Crystal, System, Theory, Remark, Result
"Hf_Si in PtSi(011) (Si termination, depth 3.1 Å)", b < a < c setting, rev-vdW-DF2, this method missed its lab check on pure metals, "substitution energy (Hf taken from solid Hf, Si returned to solid Si) -0.27 eV; segregation energy (from the like site 5.1 Å deep, negative if this site is favored) -0.45 eV"
reaction 2 Co(EtCp)2(g) + 9/2 [Al(N(CH3)2)3]2(g) + 49/2 H2(g) → Co2Al9(s) + 27 CH3NCH2(g) + 28 CH4(g), -, RPBE//rev-vdW-DF2, "this method missed its lab check, putting depositions too far uphill", electronic reaction energy -1.20 eV; reaction free energy with each gas at 1 bar (200 °C) -22.26 eV; reaction free energy with each gas at 1 bar (300 °C) -26.74 eV; reaction free energy with each gas at 1 bar (400 °C) -31.10 eV
bare tungsten(110), "reaction [C5H4N]* + Mo(CO)6 → [C5H4N]Mo(CO)5* + CO at a full inhibitor layer of pyridine (bound by pyridine → C5H4N* + ½ H2; 4.7 per nm²), A = 1.48 nm² per cell", rev-vdW-DF2//r2SCAN+rVV10, not checked against measurements, reaction energy (from the separated reactants to the adsorbed products) 1.83 eV; reaction energy (from the separated reactants to the separated products) 1.94 eV
the Cu vacancy on fcc Cu(100), ideal cut, PBEsol, not checked against measurements, formation energy (against the bulk) 0.63 eV
amorphous InGaZnO_x (In/Ga/Zn molar ratio 4/2/3), "Zn atom (bonded to 5 O at 2.00 to 2.17 Å), non-defective cell, melt-quench realization 3", r2SCAN, such values missed their lab check; a learned potential made the glass, quadrupole coupling C_Q of ⁶⁷Zn 13.5 MHz; field-gradient asymmetry η 0.23
CHFCl⁻ + F dissociation channel of electron attachment to an isolated CHF2Cl molecule, -, CCSD(T)//ωB97X-D3(BJ), not checked against measurements, thermochemical threshold energy at 0 K 3.90 eV
atomic S adsorbed on amorphous HfO2 with 6.7 OH per nm², coverage 0.84 per nm², r2SCAN+rVV10, "not checked against measurements; one small patch, and a learned potential made the glass; a bond of the surface opens", adsorption energy (negative if bound) -2.21 eV
"MoSe2 (4 layers, stacked AbA BcB AbA BaB)", "stacking listed bottom to top, anions in uppercase", rev-vdW-DF2 with spin-orbit coupling, not checked against measurements, share of the conduction band minimum on layer 1 from the bottom 11 %; share of the conduction band minimum on layer 2 from the bottom 26 %; share of the conduction band minimum on layer 3 from the bottom 43 %; share of the conduction band minimum on layer 4 from the bottom 20 %